{"compound": "MoO₃ (amorphous, OH: 4.1 nm⁻², Mo native oxide model) vs SiO₂ (amorphous, OH: 4.1 nm⁻²)", "system": "initial uptake of HfCl4 after the inhibitor butanethiol (100 Pa; a full layer wherever it stays), precursor at 10 Pa", "method": "transition-state theory on r²SCAN+rVV10 (no better than guessing on published processes)", "remark": "this method missed its lab check on sticking probabilities; first steps on ideal surfaces, not a film's selectivity; one patch of a glass that a learned potential made; the slab has a lower form; this approach missed its lab check on selectivity", "orders of magnitude in uptake-rate ratio, oxidized Mo over SiO₂, at 150 °C": 0.0, "orders of magnitude in uptake-rate ratio, oxidized Mo over SiO₂, at 250 °C": -0.1, "orders of magnitude in uptake-rate ratio, oxidized Mo over SiO₂, at 350 °C": -0.2}